monoclinic Na2MgHf2S6 in #12
functional: DFT-r2SCAN
unsigned quadrupole coupling constant (QCC) of Mg: 2.16 MHz
maximum magnesium nuclear quadrupole resonance (NQR) frequency: 0.648 MHz
V_zz at the Hf nucleus: 1.00 ×10²¹ V/m²
η_Q(Hf): 0.11
unsigned quadrupole coupling constant (QCC) of Hf: 81.6 MHz
maximum hafnium nuclear quadrupole resonance (NQR) frequency: 17.5 MHz

tetragonal Sr2MgRh2 in #127
functional: DFT-r2SCAN
unsigned quadrupole coupling constant (QCC) of Mg: 12.7 MHz
maximum magnesium nuclear quadrupole resonance (NQR) frequency: 3.80 MHz
V_zz at the Rh nucleus: -5.50 ×10²¹ V/m²
η_Q(Rh): 0.20

monoclinic CuAs2O6 in #12
functional: r²SCAN+U
unsigned quadrupole coupling constant (QCC) of As: 23.2 MHz
maximum arsenic nuclear quadrupole resonance (NQR) frequency: 12.3 MHz

tetragonal TiNb in #129
functional: DFT-r2SCAN
unsigned quadrupole coupling constant (QCC) of Nb: 16.6 MHz
maximum niobium nuclear quadrupole resonance (NQR) frequency: 2.71 MHz